{"compound": "amorphous Si3N4 with 4.3×10¹⁴ cm⁻² NH2 and 4.3×10¹⁴ cm⁻² NH", "system": "reaction N-H* + Ru(C6H6)(chd) → N-Ru(C6H6)(chd·H)* (Ru(C6H6)(chd) = (benzene)(1,3-cyclohexadiene)ruthenium), 1.16 nm² supercell, gas pressure 10 Pa", "method": "transition-state theory on rev-vdW-DF2//r²SCAN+rVV10", "remark": "this method missed its lab check on sticking probabilities; a lower path may exist; its edge-sharing tetrahedra may be unusually reactive; one patch of a glass that a learned potential made; other bonds change too; the product can fall back, so it assumes a further step that takes 1 s; the slab has a lower form", "common logarithm of the net per-site reaction rate in s⁻¹ at 150 °C, competition from other reactions ignored": -17.5, "common logarithm of the net per-site reaction rate in s⁻¹ at 250 °C, competition from other reactions ignored": -17.1, "common logarithm of the net per-site reaction rate in s⁻¹ at 350 °C, competition from other reactions ignored": -16.8, "common logarithm of the net per-site reaction rate in s⁻¹ at 450 °C, competition from other reactions ignored": -16.6}
{"compound": "a-Al2O3 with a surface OH coverage of 7.2 per nm²", "system": "reaction O-H* + MoO2Cl2 → O-MoO2Cl* + HCl at a full inhibitor layer of chlorotrimethylsilane (bound by SiMe3Cl + H* → SiC3H9* + HCl; 2.7 per nm²), less one molecule per cell,, 1.11 nm² supercell, gas pressure 10 Pa", "method": "transition-state theory on ωB97M-V//r²SCAN+rVV10", "remark": "not checked against measurements; one patch of a glass that a learned potential made; the slab has a lower form; with estimated vibrations", "common logarithm of the net per-site reaction rate in s⁻¹ at 250 °C, competition from other reactions ignored": -0.7, "common logarithm of the net per-site reaction rate in s⁻¹ at 400 °C, competition from other reactions ignored": -0.7, "common logarithm of the net per-site reaction rate in s⁻¹ at 550 °C, competition from other reactions ignored": -0.7}
{"compound": "a-SiO2 with a surface OH coverage of 4.1 per nm²", "system": "reaction O-[C5H15N2Si]* + MoO2Cl2 → O-MoOCl2(O[C5H15N2Si])* at a full inhibitor layer of tris(dimethylamino)(methyl)silane (bound by SiMe(NMe2)3 + H* → SiC5H15N2* + C2H7N; 1.4 per nm²), less one molecule per cell,, 1.45 nm² supercell, gas pressure 10 Pa", "method": "transition-state theory on r²SCAN+rVV10", "remark": "not checked against measurements; one patch of a glass that a learned potential made; the product can fall back, so it assumes a further step that takes 1 s; the slab has a lower form; with estimated vibrations", "common logarithm of the net per-site reaction rate in s⁻¹ at 250 °C, competition from other reactions ignored": -13.3, "common logarithm of the net per-site reaction rate in s⁻¹ at 400 °C, competition from other reactions ignored": -12.4, "common logarithm of the net per-site reaction rate in s⁻¹ at 550 °C, competition from other reactions ignored": -12.7}
{"compound": "a-HfO2 with a surface OH coverage of 6.7 per nm²", "system": "reaction OH* + HexSH → C6H13S* + H2O (HexSH = hexanethiol), 1.19 nm² supercell, gas pressure 10 Pa", "method": "transition-state theory on ωB97M-V//r²SCAN+rVV10", "remark": "r2SCAN+rVV10 missed its lab check on sticking probabilities; a higher saddle may lie on the way; an approximate top, which may be no true saddle; one patch of a glass that a learned potential made", "common logarithm of the net per-site reaction rate in s⁻¹ at 150 °C, competition from other reactions ignored": 4.3, "common logarithm of the net per-site reaction rate in s⁻¹ at 250 °C, competition from other reactions ignored": 4.3, "common logarithm of the net per-site reaction rate in s⁻¹ at 350 °C, competition from other reactions ignored": 4.0, "common logarithm of the net per-site reaction rate in s⁻¹ at 450 °C, competition from other reactions ignored": 3.5}